[HSE06] N₂NbTa₃Zr₂ (P4mm), under biaxial strain of +0.8% in the (001) plane: DOS near E_F (about ±0.2 eV) = 0.472 states/eV per atom
[PBEsol] BrCa₄HP₂ (R-3m): minimum optical phonon frequency ω_min at the Γ point (imaginary modes negative) = 64.63 cm-1
[PBEsol] Al₂AsIn₃N₄ (Imm2), +1.6% biaxial strain parallel to (001), zero out-of-plane strain: computed bandgap energy = 0.00 eV
[PBEsol] As₂CrZr₆ (P-62m), at p = 5 GPa: volume = 18.3 A^3/atom
[PBEsol] In₂O₆Sr₃ (I4/mmm): CBM effective mass = 0.29 m₀
[r2SCAN] CaCu₂Se₃SiTe (Amm2), Cm configuration, 41% heteroatomic pairs: reciprocal of the direction-averaged inverse hole effective mass = 0.481 m₀
[PET-OMAD-S (machine-learned potential)] ordered Sn₁.₅Si₀.₅Pb (P3m1): stiffness matrix element C44 = 12.33 GPa, ν_H = 0.337, longitudinal acoustic velocity (polycrystalline average) = 2.970 km s⁻¹, shear sound speed (polycrystalline) = 1.472 km s⁻¹, θ_D from the mean sound velocity = 151.7 K
[PBEsol] Rh₃Y₂Zr₂ (R-3m), under biaxial strain of +0.5% in the (0001) plane: computed bandgap energy = 0.00 eV
[LDA] CoSiTa (Pnma): DOS near E_F (about ±0.4 eV) = 0.452 states/eV per atom
[PBEsol+DMFT] FeNi₅ (Cmmm), in the unit cell of FePd₅: maximum dynamically screened moment of a d shell in the paramagnetic state = 2.870 μ_B, largest instantaneous d-electron local moment = 2.990 μ_B
[PBEsol] uranium diantimonide (P4/nmm) (remark: not the ground state): crystal density = 10.39 g/cm^3, average distance from each atom to its closest neighbor = 3.049 Å, unit cell dimension a = 4.250 Å, cell parameter along the c axis = 8.523 Å, mean first-shell distance at the Sb site = 3.093 Å [observed: density 10.04 g/cm³ (tetragonal), a = 4.27, c = 8.75 Å (Fe2As type, x-ray diffraction)]
[vdW-DF-C09] In2CaGe (Fm-3m), on the lattice of Li2CaGe: DOS near E_F (about ±0.2 eV) = 0.376 states/eV per atom, average v_F = 9.869 10⁵ m/s, stiffness matrix element C11 = 118.9 GPa, stiffness matrix element C12 = 182.6 GPa, stiffness matrix element C44 = 61.45 GPa